First-principles data

r²SCAN+rVV10 gives a substrate-free ultrathin HfO2 film (polar orthorhombic Pmn21 parent phase, (101) orientation, 2 cation layers) (indexed on a 3.4 × 5.1 × 3.8 Å cell, bare, faces named by its polarization as cut) (remark: not checked against measurements; the film left that phase as it relaxed, and what it became depends on the search) a surface excess energy per unit area relative to the parent crystal, averaged over both sides of 1.621 J/m2, a total energy relative to the bulk m-phase (P21/c) of 1431.6 meV per cation and a vacuum-level shift on going from the negatively to the positively polarised face of 0.00 eV.
PBEsol on r²SCAN+rVV10 geometries gives an isolated slab with 2 metal-atom layers built from bulk ferroelectric Pca21 ZrO2 in the (001) orientation (polar axis c, with 2 × (O replaced by 2 F) on each face per 27 Å² cell, faces named by its polarization as cut) (remark: not checked against measurements; the film left that phase as it relaxed, and what it became depends on the search) an area-normalized excess energy ΔE/2A (average of both faces, relative to the crystal and free HF and H2O at 0 K) of -1.336 J/m2, an energy with respect to the bulk monoclinic (P21/c) phase and isolated HF and H2O molecules at 0 K of -1060.9 meV per cation and a vacuum-level shift on going from the negatively to the positively polarised face of 0.00 eV.
r²SCAN+rVV10 predicts that an isolated slab with 6 metal-atom layers built from bulk ferroelectric Pca21 Hf0.5Zr0.5O2 in the (001) orientation (polar axis c, Hf and Zr in alternate planes, with 2 × (OH⁻ added on the positive face and H⁺ added on the negative face) per 26 Å² cell, faces named by its polarization as cut) (remark: not checked against measurements; the film left that phase as it relaxed, and what it became depends on the search) has a slab energy in excess of the bulk crystal and free H2O at 0 K, divided by the total area of both surfaces of 0.456 J/m2 and a relative energy (references: bulk monoclinic P21/c and free H2O, 0 K) of 164.8 meV per cation.